Calculated properties

compound & space group & case & theory & remark & result & experiment \\
\hline
rhombohedral LaAlO3 & R-3c & Y substituting for La, 1 in 8 & GGA-PBEsol & - & substitutional energy 0.30 eV & - \\
ordered TiSi0.5Ge0.5 & Pmmm & neutral missing Ti atom (site 1 of 2), 32-site supercell, all Δμ = 0 relative to the elemental phases & GGA-PBEsol & doubtful: it includes the strain energy of another functional's geometry & formation enthalpy 2.15 eV & - \\
(100)-oriented β-ThNi2P2 surface & - & 8.1-Å-thick slab & GGA-PBEsol & - & work function 4.03 eV & - \\
ordered Sn0.3Si0.7 & R3m & substitutional Bi impurity at the Sn site (site 2 of 3), sublattice concentration 1/12 & GGA-PBEsol & - & substitutional energy 1.00 eV & - \\
hafnium orthosilicate (HfSiO4) & P-6m2 & substitutional P impurity at the O site (next to 1 Si), sublattice concentration 1/24 & HSE & doubtful & calculated largest gap near E_F 2.410 eV & undoped HfSiO4 (amorphous): band gap 6.0 eV \\
(110)-oriented chalcopyrite magnesium germanium diphosphide surface & - & 8.2-Å-thick slab & GGA-PBEsol & - & CBM depth below vacuum 4.43 eV & - \\
(100)-oriented ThSbTe surface & P4/nmm & 4.4-Å-thick slab & GGA-PBEsol & - & work function 4.39 eV & - \\
(10-10)-oriented TaMoN2 surface & P-3m1 & 5.0-Å-thick slab & GGA-PBEsol & - & work function 4.70 eV & - \\
GeSi9C2 & Pm & neutral Si-on-C antisite (site 1 of 2), 24-atom cell & GGA-PBEsol & - & electronic density of states near the Fermi level (within about 0.4 eV) 0.111 states/eV per atom & - \\
ordered Ge0.875Si0.125 & R3 & substitutional Sb impurity at the Ge site (site 2 of 3), x_Sb = 3.57% & DFT-LDA & - & electronic density of states near the Fermi level (within about 0.4 eV) 0.249 states/eV per atom & - \\
PrNi2B2C & I4/mmm & - & GGA-PBEsol & - & unit-cell parameter a 3.591 angstrom; c lattice constant 10.07 angstrom; mass density 7.467 g/cm³; average nearest-neighbor distance 1.860 angstrom; smallest interatomic separation 1.496 angstrom & a = 3.712 Å (298 K) \\
(100)-oriented NbWO4 surface & Cmmm & 7.0-Å-thick slab & GGA-PBE & - & electronic density of states near the Fermi level (within about 0.2 eV) 0.803 states/eV per atom & - \\
(010)-oriented cementite-type Pd3P surface & - & 11.1-Å-thick slab & GGA-PBEsol & - & work function 4.55 eV & - \\
MgCdZn4O6 & R3 & neutral Cu at an interstitial site, 24-site supercell, all Δμ = 0 relative to the elemental phases & DFT-LDA & - & formation enthalpy 3.50 eV & - \\
ordered Sn0.5Si0.5O2 & P2 & neutral missing O atom (site 4 of 6), 36-site supercell, all Δμ = 0 relative to the elemental phases & GGA-PBE & doubtful: it includes the strain energy of another functional's geometry & formation enthalpy 1.74 eV & - \\
NaCaHSiO4 & P21 & - & GGA-PBE & - & calculated largest gap near E_F 4.671 eV; calculated energy gap between occupied and unoccupied states 4.671 eV & - \\